Computed values

1. SnMg$_{2}$SiN$_{4}$ (100) surface (No. 82), 4.7 Å thick film: PBE ionization energy 4.4 eV
2. CuAl$_{2}$ (10$\bar{1}$0) surface (No. 164), 5.0 Å thick film: PBE work function 4.3 eV
3. chalcopyrite-type ZnGeP$_{2}$ (110) surface, 3.8 Å thick film: PBE electron affinity 4.4 eV; vs measured: ZnGeP2 (I-42d): electron affinity = 3.5 eV
4. α-Sr3P2O8 (R-3m), neutral Sr vacancy (6-fold site), 52-atom cell: PBEsol+D3 net spin moment of the cell 1.994 μB, largest spin moment on one atom 0.132 μB
5. WSSe, free-standing 2D crystal: HSE06@PBE computed widest gap near the Fermi level 2.192 eV, computed gap between filled and empty levels 2.192 eV
6. cubic SnCs$_{2}$Br$_{6}$: RPBE (remark: doubtful: it includes the strain energy of another functional's geometry) energy of formation -1.4 eV/atom
7. Au$_{2}$Sr (11$\bar{2}$0) surface (No. 191), 4.8 Å thick film: WC work function 4.3 eV
8. Al$_{2}$AsSb (No. 160), neutral antimony vacancy, 28-atom simulation cell: revTPSS largest spin moment on one atom 0.051 μB
9. zinc-blende AlAs (F-43m), (110) surface, 22.3 Å film: PBE surface energy 0.7 J/m2
10. zinc-blende BiGa (110) surface, 6.7 Å thick film: vdW-DF-cx surface energy 0.5 J/m2
11. GeSi$_{15}$ (No. 8), neutral silicon vacancy (site 8 of 15), Si-rich limit, 48-atom supercell: r²SCAN defect formation energy 3.2 eV
12. Si2CGe (P3m1), B substituting for C, 1 in 9: PBEsol lattice constant a 3.429 Å, lattice constant c 5.976 Å, mean distance from the doped site to its 4 nearest neighbours 2.060 Å, change in volume per atom 0.821 %